Task: estimate the PBEsol result for VPd6Cu5 (Cmmm).
Answer: volume 13.1 Å³ per atom

Task: estimate the rMGGAC result for Pt_Rh (11-fold site) in SrRh6Sb3As (P-6m2) (1/18 substitution).
Answer: density of states within about 0.4 eV of the Fermi level 0.457 states/eV per atom